Calculated properties

At the LDA level, the (110) facet of anatase HfO₂ (8.4 Å thick) shows an ionization potential of 6.64 eV.
According to PBEsol+D3(BJ), the (11-20) facet of As₂BGa in P3m1 (11.0 Å thick) has an ionization potential of 4.49 eV.
At the HSEsol+SOC level, the (010) facet of GaInTe₃ in P2₁/c (8.1 Å thick) shows an ionization potential of 5.68 eV.
According to r2SCAN+rVV10, the (11-20) facet of KP₂RbZn₂ in P-3m1 (4.0 Å thick) has an ionization potential of 3.21 eV.